When Mg2ScNbO6 (R3) is calculated with r²SCAN+D3(BJ), the harmonic mean of the directional hole effective masses is 2.067 m0.
When Cs4KF5 (I4) is calculated with HSE (remark: doubtful), the harmonic mean of the directional hole effective masses is 1.906 m0.
When AuAlTe2 (R-3m) is calculated with MS-PBEl, the harmonic mean of the directional hole effective masses is 0.395 m0.
We ran AM05 on ScAuO2 (R-3m) and found that its harmonic mean of the directional hole effective masses is 0.389 m0.
We ran r²SCAN on AuInI4 (I-4) and found that its harmonic mean of the directional hole effective masses is 0.953 m0.
When ordered Mg0.25Zn0.75S0.5Te0.5 (R3m) is calculated with vdW-DF3-opt1, the harmonic mean of the directional hole effective masses is 0.276 m0.
When AuLiCuPSe4 (I-4) is calculated with mTASK (remark: doubtful), the harmonic mean of the directional hole effective masses is 0.661 m0.
When Sr2In2Si2PN5 (P1) is calculated with r²SCAN+SOC, the harmonic mean of the directional hole effective masses is 1.666 m0.
We ran r²SCAN on ordered Mg0.25Hg0.25Zn0.5Te (R3m) and found that its harmonic mean of the directional hole effective masses is 0.249 m0.
When Ca4AsSbO (I4mm) is calculated with HLE16, the harmonic mean of the directional hole effective masses is 0.419 m0.
When BeCdGe2P4 (I-4) is calculated with MS0, the harmonic mean of the directional hole effective masses is 0.272 m0.
We ran GGA-PBEsol on BeZnSeTe (P3m1) and found that its harmonic mean of the directional hole effective masses is 0.322 m0, its arithmetic mean of the Voigt and Reuss shear moduli is 33.80 GPa, its aggregate Young's modulus Y (VRH) is 85.93 GPa, its elastic tensor component C11 is 109.8 GPa and its elastic tensor component C12 is 41.73 GPa.
We ran r²SCAN+D3(BJ) on ordered Y2S2Te0.5Se0.5 (C2/m) and found that its harmonic mean of the directional hole effective masses is 0.735 m0, its highest Gamma-point phonon wavenumber of the calculated cell is 327.3 cm^-1 and its mixing energy relative to Y2S2Se and Y2S2Te in the Immm structure is 12.13 meV atom⁻¹.
We ran TASK on ordered Mg0.5Cd0.25Zn0.25Te (Pmm2) and found that its harmonic mean of the directional hole effective masses is 0.406 m0.
When BeMn3Te4 (Cm) is calculated with HSEsol, the harmonic mean of the directional hole effective masses is 0.677 m0 and the maximum spin magnetic moment on a single atom is 4.544 μ_B.
We ran optB88-vdW on Hf2SnS2Se4 (P3m1) and found that its harmonic mean of the directional hole effective masses is 0.287 m0.
We ran HSE on TlInSe2O6F2 (Pm) and found that its harmonic mean of the directional hole effective masses is 1.427 m0 and its highest Gamma-point phonon wavenumber of the calculated cell is 880.1 cm^-1.
We ran EV93 on Li2BaGeSe2S2 (Fmm2) and found that its harmonic mean of the directional hole effective masses is 1.007 m0.
When Lu2S2Te (Immm) is calculated with optB88-vdW, the harmonic mean of the directional hole effective masses is 0.314 m0.
We ran GGA-PBEsol on cesium tantalate (R-3) (remark: doubtful) and found that its harmonic mean of the directional hole effective masses is 4.244 m0.
When HfPbGe2O8 (Pmmm) is calculated with vdW-DF3-opt1, the harmonic mean of the directional hole effective masses is 1.573 m0.
We ran mBEEF on NaBeP (P4/nmm) and found that its harmonic mean of the directional hole effective masses is 0.410 m0.
When LiTaPtHg (F-43m) is calculated with rSCAN (remark: doubtful), the harmonic mean of the directional hole effective masses is 0.451 m0.
When K2Cd2OSe2 (C2/m) is calculated with r²SCAN, the harmonic mean of the directional hole effective masses is 0.631 m0 and the highest Gamma-point phonon wavenumber of the calculated cell is 580.1 cm^-1.